DFT results

Fd-3m Ge(111) on I41/amd CaCrO4(100) was studied in r2SCAN+rVV10, where its work of separation equals 0.909 J/m², its shortest distance across equals 1.88 Å and its interface dipole equals -0.607 eV.
perovskite LaRhO3(110) on a trigonal SiO2(10-10) substrate was studied in r2SCAN+rVV10, where its shortest distance across equals 1.63 Å.